Simulation summary

1. AuRb3S2 in R-3c, #167: r²SCAN+rVV10 ΔE_hull 0.0 meV per atom, energy of cohesion 3.17 eV atom⁻¹, volumetric mass density 4.13 g cm⁻³, formation enthalpy with spin-orbit coupling -1.091 eV atom⁻¹